DFT results

According to r2SCAN, ScSeS in P-1 has a distance to the next valence band of 0.49 eV. According to r2SCAN+rVV10, C32H22Cl2N2O4Pd in P-1 has a distance to the next valence band of 0.00 eV. At the r2SCAN+rVV10 level, Sn2(OH)2Cl6·5H2O in C2/c shows a distance to the next valence band of 0.00 eV. At the r2SCAN level, KLiZnH4 in P6_3 shows a distance to the next valence band of 0.00 eV. According to r2SCAN+rVV10, Ca2ZnBi2 in Cmc2_1 has a distance to the next valence band of 0.07 eV. According to r2SCAN, LiMgP in Pnma has a distance to the next valence band of 0.00 eV. According to r2SCAN+rVV10, Li3BiI6 in C2 has a distance to the next valence band of 0.11 eV. According to r2SCAN+rVV10, C8H4O8Pb2 in P-1 has a distance to the next valence band of 0.01 eV.